Calculated properties

bare Ru(0001), reaction [C8H17S]* + Hf(NMe2)4 → NMe2* + [C8H17S]Hf(NMe2)3 (Hf(NMe2)4 = tetrakis(dimethylamido)hafnium) at a full inhibitor layer of 1-octanethiol (bound by OctSH → C8H17S* + ½ H2; 5.7 per nm²), 1.57 nm² cell, gas at 10 Pa
functional: transition-state theory on rev-vdW-DF2//r2SCAN+rVV10
remark: not checked against measurements; an inhibitor lifts off the surface, over an unknown barrier; from a constrained structure, not a true saddle; with estimated vibrations
log10 of the rate constant of the reaction from the adsorbed state in s⁻¹ (250 °C): -75.6

bare Cu(111) slab, reaction [C2H3O2]* + HfCp(OMe)3 → OMe* + [C2H3O2]Hf(C5H5)(OMe)2* (HfCp(OMe)3 = (cyclopentadienyl)trimethoxohafnium) at a full inhibitor layer of acetic acid (bound by AcOH → C2H3O2* + ½ H2; 6.7 per nm²), less one molecule per cell,, 1.48 nm² cell, gas at 10 Pa
functional: transition-state theory on rev-vdW-DF2//r2SCAN+rVV10
remark: not checked against measurements; with estimated vibrations
log10 of the rate constant of the reaction from the adsorbed state in s⁻¹ (250 °C): -2.3

amorphous MoO3 with 4.1 OH per nm² (a model of molybdenum's native oxide), reaction O-H* + HfCl4 → O-HfCl3* + HCl at a full inhibitor layer of ethanol (bound by EtOH + OH* → C2H5O* + H2O; 3.4 per nm²), 1.46 nm² cell, gas at 10 Pa
functional: transition-state theory on ωB97M-V//r2SCAN+rVV10
remark: not checked against measurements; from a constrained structure, not a true saddle; its electronic state is in doubt; one patch of a glass that a learned potential made; with estimated vibrations
log10 of the rate constant of the reaction from the adsorbed state in s⁻¹ (250 °C): 3.2

bare Co(0001) slab, reaction [C4H7O]* + MoO2Cl2 → Cl* + [C4H7O]MoO2Cl* at a full inhibitor layer of butanal (bound by butanal → C4H7O* + ½ H2; 6.1 per nm²), less one molecule per cell,, 1.47 nm² cell, gas at 10 Pa
functional: transition-state theory on optB88-vdW//r2SCAN+rVV10
remark: not checked against measurements; from a constrained structure, not a true saddle; the reference layer relaxed to a lower form; the top may be a constrained point on the way into the layer; with estimated vibrations
log10 of the rate constant of the reaction from the adsorbed state in s⁻¹ (400 °C): 11.4

a-SiO2 (4.1 OH/nm²), reaction CoCp(CO)2 → Co(C5H5)(CO)* + CO (CoCp(CO)2 = dicarbonyl(cyclopentadienyl)cobalt) at a full inhibitor layer of bis(dimethylamino)dimethylsilane (bound by SiMe2(NMe2)2 + H* → SiC4H12N* + C2H7N; 2.1 per nm²), 1.45 nm² cell, gas at 10 Pa
functional: transition-state theory on rev-vdW-DF2//r2SCAN+rVV10
remark: not checked against measurements; its electronic state is in doubt; one patch of a glass that a learned potential made; the slab has a lower form; with estimated vibrations
log10 of the rate constant of the reaction from the adsorbed state in s⁻¹ (250 °C): -9.6

a-HfO2 (6.7 OH/nm²), reaction Hf(NMe2)4 → HfC8H24N4(H)* (in which the surface's O-H bond parts, with what it took from the surface in brackets; Hf(NMe2)4 = tetrakis(dimethylamido)hafnium) at a full inhibitor layer of butanoic acid (bound by nPrCOOH + OH* → C4H7O2* + H2O; 5.0 per nm²), less one molecule per cell,, 1.19 nm² cell, gas at 10 Pa
functional: transition-state theory on HSE06-D3(BJ)//r2SCAN+rVV10
remark: not checked against measurements; one patch of a glass that a learned potential made; with estimated vibrations
log10 of the rate constant of the reaction from the adsorbed state in s⁻¹ (250 °C): -2.0

bare TiN(100), reaction RuCpEt(CO)2 → Ru(C5H5)Et(CO)* + CO* (RuCpEt(CO)2 = dicarbonyl(cyclopentadienyl)(ethyl)ruthenium) at a full inhibitor layer of bis(dimethylamino)dimethylsilane (bound by SiMe2(NMe2)2 → SiC4H12N* + C2H6N*; 1.1 per nm²), less one molecule per cell,, 1.78 nm² cell, gas at 10 Pa
functional: transition-state theory on optB88-vdW//r2SCAN+rVV10
remark: not checked against measurements; an unconfirmed saddle; other bonds change too; with estimated vibrations
log10 of the rate constant of the reaction from the adsorbed state in s⁻¹ (250 °C): 8.3

amorphous Al2O3 with 7.2 OH per nm², reaction Ru(acac)3 → Ru(acac)2* + acac* (Ru(acac)3 = tris(acetylacetonato)ruthenium), 2.22 nm² cell, gas at 10 Pa
functional: transition-state theory on rev-vdW-DF2//r2SCAN+rVV10
remark: this method missed its lab check on sticking probabilities; a lower, reacted state exists; one patch of a glass that a learned potential made; the slab has a lower form; with estimated vibrations
log10 of the rate constant of the reaction from the adsorbed state in s⁻¹ (250 °C): -7.4

bare W(110), reaction MoCl5 → MoCl4* + Cl* at a full inhibitor layer of butanethiol (bound by BuSH → C4H9S* + ½ H2; 6.1 per nm²), 1.48 nm² cell, gas at 10 Pa
functional: transition-state theory on optB88-vdW//r2SCAN+rVV10
remark: not checked against measurements; each molecule is taken to wait as the bound ion; from a constrained structure, not a true saddle; the adsorbed precursor is ionized, so this holds only at about one per cell; the inhibitors move aside, over an unknown barrier; the top may be a constrained point on the way into the layer; with estimated vibrations
log10 of the rate constant of the reaction from the adsorbed state in s⁻¹ (400 °C): -16.4

Si(100)-(2×1) with one Si–NH2 and one Si–H per dimer and all Si–NH2 sites along the same edge of the row, reaction Ru(tmm)(CO)3 → Ru(tmm)(CO)2* + CO (Ru(tmm)(CO)3 = tricarbonyl(trimethylenemethane)ruthenium) at a full inhibitor layer of butanethiol (bound by BuSH + NH2* → C4H9S* + NH3; 3.4 per nm²), 1.18 nm² cell, gas at 10 Pa
functional: transition-state theory on rev-vdW-DF2//r2SCAN+rVV10
remark: not checked against measurements; a higher saddle may lie on the way; with estimated vibrations
log10 of the rate constant of the reaction from the adsorbed state in s⁻¹ (250 °C): -9.4

amorphous Si2N2O with 1.7 NH2, 3.4 OH and 3.4 NH per nm², reaction N-H* + Ru(dmbd)(CO)3 → N-Ru(CO)3(dmbd·H)* (Ru(dmbd)(CO)3 = tricarbonyl(2,3-dimethylbutadiene)ruthenium), 1.18 nm² cell, gas at 10 Pa
functional: transition-state theory on rev-vdW-DF2//r2SCAN+rVV10
remark: this method missed its lab check on sticking probabilities; a lower path may exist; its edge-sharing tetrahedra may be unusually reactive; one patch of a glass that a learned potential made; the slab has a lower form; with estimated vibrations
log10 of the rate constant of the reaction from the adsorbed state in s⁻¹ (250 °C): -4.3

AlN(0001), with NH2 on three in four of the top Al atoms and NH3 on the rest, carrying the product of RuCpEt(CO)2 → Ru(C5H5)Et(CO)* + CO, reaction Ru(C5H5)Et(CO)* + H2 → RuHEt(CO)* + CpH, 1.00 nm² cell, gas at 10 Pa
functional: transition-state theory on optB88-vdW//r2SCAN+rVV10
remark: not checked against measurements; the polar slab has an unscreened field; the precursor's own reaction is doubtful; with estimated vibrations
log10 of the rate constant of the reaction from the adsorbed state in s⁻¹ (250 °C): 1.5

amorphous Si3N4, surface groups: 4.3 NH2/nm² + 4.3 NH/nm², reaction [C7H5O2]* + Hf(NMe2)4 → NMe2* + [C7H5O2]Hf(NMe2)3 (Hf(NMe2)4 = tetrakis(dimethylamido)hafnium) at a full inhibitor layer of benzoic acid (bound by PhCOOH + NH2* → C7H5O2* + NH3; 4.3 per nm²), 1.16 nm² cell, gas at 10 Pa
functional: transition-state theory on rev-vdW-DF2//r2SCAN+rVV10
remark: not checked against measurements; from a constrained structure, not a true saddle; its edge-sharing tetrahedra may be unusually reactive; one patch of a glass that a learned potential made; the slab has a lower form; with estimated vibrations
log10 of the rate constant of the reaction from the adsorbed state in s⁻¹ (250 °C): -87.4

bare Mo(110) slab, reaction Si(OH)(OtBu)3 → Si(OH)(OtBu)2* + OtBu* (Si(OH)(OtBu)3 = tris(tert-butoxy)(hydroxy)silane) at a full inhibitor layer of butanethiol (bound by BuSH → C4H9S* + ½ H2; 5.9 per nm²), less one molecule per cell,, 1.54 nm² cell, gas at 10 Pa
functional: transition-state theory on rev-vdW-DF2//r2SCAN+rVV10
remark: not checked against measurements; a structure isn't fully relaxed; a surface atom is drawn up, over an unknown barrier; from a constrained structure, not a true saddle; the inhibitors move aside, over an unknown barrier; with estimated vibrations
log10 of the rate constant of the reaction from the adsorbed state in s⁻¹ (250 °C): -70.2

Si0.5Ge0.5(100) with Si-OH and Ge-H on every dimer, zigzagging between the two sides of the row, reaction O-H* + RuO4 → O-RuO3(OH)*, 1.22 nm² cell, gas at 10 Pa
functional: transition-state theory on optB88-vdW//r2SCAN+rVV10
remark: r2SCAN+rVV10 missed its lab check on sticking probabilities; a lower path may exist; a lower, reacted state exists; an electron probably moves on adsorption; one random arrangement of the alloy; with estimated vibrations
log10 of the rate constant of the reaction from the adsorbed state in s⁻¹ (250 °C): 8.6